First-principles data

Q: What does r2SCAN on r2SCAN+rVV10 geometries give for an O atom (bonded to H and C; donating an H bond to O) of intact adsorbed HCOOH on hydroxylated m-HfO2(-111) with 2.3 terminal OH, 2.3 bridging OH and 2.3 H2O per nm² (coverage = 0.76/nm2) (remark: at best metastable, as a reacted form is lower)?
A: The Bader charge of O (ground state) is -1.23 e, the Bader charge of O (with the core hole, counting its charge) is -0.70 e and the adsorbate's gain of Bader electrons with the core hole (which overstates the charge transfer) is 0.22.

Q: What does r2SCAN on r2SCAN+rVV10 geometries give for an O atom (in C8H20N2OTa; bonded to H and Ta; accepting an H bond from O) of the adsorbed product of the step O-Ta(NtBu)(NEt2)2* + H2O → O-Ta(NtBu)(NEt2)(OH)* + HNEt2 (earlier: Ta(NtBu)(NEt2)3 binds at O-H and loses NEt2 as HNEt2) on hydroxylated hexagonal La2O3(0001), with 10.0 OH per nm² (coverage 0.83 per nm²) (remark: one of several forms of this termination; the surface is metastable, as it has a lower form; the product may have lower forms; a little less sure, as it converged slowly)?
A: The Bader charge of O (with the core hole, counting its charge) is -0.80 e and the adsorbate's gain of Bader electrons with the core hole (which overstates the charge transfer) is 0.17.